Calculated properties

r2SCAN run on AgCrTeF₂ [P4/mmm] (remark: may be too low, without LO-TO splitting) finished: max. phonon frequency = 510 1/cm
r2SCAN run on Tb₃ReO₇ [Amm2] finished: max. phonon frequency = 812 1/cm, first moment of the normalized phonon density of states = 325 1/cm, first-moment Debye temperature = 623 K, maximum phonon gap width Δω_max = 26 1/cm, zero-point energy = 60.4 meV atom⁻¹, specific isochoric heat capacity c_v at T = 298 K = 0.281 J/(g K)
r²SCAN+rVV10 run on Cs2PdSb2 [Cmcm] finished: max. phonon frequency = 228 1/cm, highest longitudinal-optic mode frequency at the Brillouin zone centre = 228 1/cm, first moment of the normalized phonon density of states = 84 1/cm, first-moment Debye temperature = 160 K, maximum phonon gap width Δω_max = 15 1/cm, zero-point energy = 15.5 meV atom⁻¹
r²SCAN+rVV10 run on high-temperature GeS₂ finished: max. phonon frequency = 455 1/cm, first moment of the normalized phonon density of states = 237 1/cm, first-moment Debye temperature = 454 K, maximum phonon gap width Δω_max = 87 1/cm, zero-point energy = 44.0 meV atom⁻¹, specific isochoric heat capacity c_v at T = 298 K = 0.478 J/(g K); vs experiment: GeS2 (amorphous): Debye temperature 170 K (low-temperature limit)
r²SCAN+rVV10 run on CuSn2As3 [Cc] (remark: may be too low, without LO-TO splitting) finished: max. phonon frequency = 243 1/cm
r²SCAN+U run on Co3Al2Si3O12 [Ia-3d] finished: max. phonon frequency = 1039 1/cm, first moment of the normalized phonon density of states = 464 1/cm, first-moment Debye temperature = 891 K, maximum phonon gap width Δω_max = 163 1/cm, zero-point energy = 86.4 meV atom⁻¹, specific isochoric heat capacity c_v at T = 298 K = 0.657 J/(g K)
r2SCAN run on CaLu2O4 [Cmcm] finished: max. phonon frequency = 628 1/cm, highest longitudinal-optic mode frequency at the Brillouin zone centre = 628 1/cm, first moment of the normalized phonon density of states = 298 1/cm, first-moment Debye temperature = 572 K, maximum phonon gap width Δω_max = 0 1/cm, zero-point energy = 55.4 meV atom⁻¹
r2SCAN run on Hf₃SiO₈ [P4̄3m] finished: max. phonon frequency = 900 1/cm, highest longitudinal-optic mode frequency at the Brillouin zone centre = 894 1/cm, first moment of the normalized phonon density of states = 420 1/cm, first-moment Debye temperature = 806 K, maximum phonon gap width Δω_max = 64 1/cm, zero-point energy = 78.1 meV atom⁻¹
r2SCAN run on MnMoN₂ [Pbcm] finished: max. phonon frequency = 679 1/cm, first moment of the normalized phonon density of states = 379 1/cm, first-moment Debye temperature = 727 K, maximum phonon gap width Δω_max = 99 1/cm, zero-point energy = 70.5 meV atom⁻¹, specific isochoric heat capacity c_v at T = 298 K = 0.415 J/(g K)
r²SCAN+U run on MgFeAlO₄ [P4₁22] finished: max. phonon frequency = 751 1/cm, highest longitudinal-optic mode frequency at the Brillouin zone centre = 739 1/cm, first moment of the normalized phonon density of states = 421 1/cm, first-moment Debye temperature = 809 K, maximum phonon gap width Δω_max = 0 1/cm, zero-point energy = 78.4 meV atom⁻¹; vs experiment: MgFeAlO4 (spinel, Fd-3m): Debye temperature 500 K
r2SCAN run on La5Ge2C2 [Pbam] (remark: may be too low, without LO-TO splitting) finished: max. phonon frequency = 1244 1/cm
r2SCAN run on RbPd2F5 [Imma] finished: max. phonon frequency = 566 1/cm, highest longitudinal-optic mode frequency at the Brillouin zone centre = 566 1/cm, first moment of the normalized phonon density of states = 229 1/cm, first-moment Debye temperature = 440 K, maximum phonon gap width Δω_max = 25 1/cm, zero-point energy = 42.6 meV atom⁻¹
r2SCAN run on Rb₂In₃ [I4/mmm] (remark: may be too low, without LO-TO splitting) finished: max. phonon frequency = 201 1/cm
r²SCAN+rVV10 run on yellow-phase CsSnI₃ finished: max. phonon frequency = 143 1/cm, highest longitudinal-optic mode frequency at the Brillouin zone centre = 143 1/cm, first moment of the normalized phonon density of states = 63 1/cm, first-moment Debye temperature = 122 K, maximum phonon gap width Δω_max = 0 1/cm, zero-point energy = 11.8 meV atom⁻¹
r2SCAN run on CuAsOSe [P2₁] finished: max. phonon frequency = 790 1/cm, highest longitudinal-optic mode frequency at the Brillouin zone centre = 790 1/cm, first moment of the normalized phonon density of states = 216 1/cm, first-moment Debye temperature = 414 K, maximum phonon gap width Δω_max = 98 1/cm, zero-point energy = 40.1 meV atom⁻¹
r²SCAN+U run on Ba2Mn(OH)6 [P21/c] finished: max. phonon frequency = 3736 1/cm, highest longitudinal-optic mode frequency at the Brillouin zone centre = 3736 1/cm, first moment of the normalized phonon density of states = 803 1/cm, first-moment Debye temperature = 1541 K, maximum phonon gap width Δω_max = 2729 1/cm, zero-point energy = 149.4 meV atom⁻¹